DFT results

At the GGA-PBEsol level, the (110) face of SnCdSe2 (space group P4/mmm) (d_slab = 5.8 Å) shows an average nearest-neighbor distance ⟨d_NN⟩ of 2.724 Å, a film thickness (nucleus to nucleus) of 3.128 Å and a min. internuclear distance of 2.704 Å.
According to r²SCAN, the (010) face of orthorhombic KCNS (d_slab = 16.4 Å) has an average nearest-neighbor distance ⟨d_NN⟩ of 1.720 Å, a film thickness (nucleus to nucleus) of 15.43 Å and a min. internuclear distance of 1.180 Å.
At the GGA-PBEsol level, the (110) face of Ru2CoCuAl2 (space group P4/mmm) (d_slab = 8.2 Å) shows an average nearest-neighbor distance ⟨d_NN⟩ of 2.486 Å, a film thickness (nucleus to nucleus) of 6.507 Å and a min. internuclear distance of 2.438 Å.
According to GGA-PBEsol, a thin (010)-oriented layer of silver(II,III) oxide (~9 Å thick, outermost O replaced by N) has an average nearest-neighbor distance ⟨d_NN⟩ of 1.997 Å, a z_max − z_min of the atomic positions of 7.689 Å and a nearest-neighbour distance from a substitution site to the rest of the slab of 1.966 Å.